[r²SCAN+rVV10] BN (P63/mmc, #194), layered hexagonal structure, in shear on (10-10) along [-12-10], other stresses relaxed: lowest Christoffel eigenvalue ρv² over all propagation directions at 1.4% shear strain = 0.8 GPa